Simulation summary

Sc-Hf-Pt-In compound ScHfPt4In2 [P-6m2, #187], neutral V_Hf, cell size N_atoms = 32 by PBEsol → density of states within about 0.4 eV of the Fermi energy 0.514 states/eV per atom
yttrium tin selenide Y5SnSe4 [I4/m, #87] by OFR2 → density of states within about 0.4 eV of the Fermi energy 0.428 states/eV per atom
Mg-Pt-Zn-Ga compound MgPt2Zn2Ga2 [R-3m, #166] by r2SCAN → density of states within about 0.4 eV of the Fermi energy 0.250 states/eV per atom
MnCuFe3Al3 [Imm2] by r2SCAN (remark: doubtful: it relaxed to a cell whose proportions differ from the given one's by over 8%) → density of states within about 0.4 eV of the Fermi energy 0.526 states/eV per atom, spin polarisation in the vicinity of the Fermi level -19.36 %, largest atomic spin magnetic moment 3.719 Bohr magnetons, excess enthalpy over a mechanical mixture of Immm Mn2Fe3Al3 and Immm Cu2Fe3Al3 -84.59 meV/atom